Task: estimate the GGA-PBEsol result for monoclinic Mo3Co3SnGeSi2 (Pm) (remark: doubtful: the cell and its end members may not have kept one structure).
Answer: mixing enthalpy with respect to Pm Mo3Co3Ge2Si2 and Pm Mo3Co3Sn2Si2 22.15 meV per atom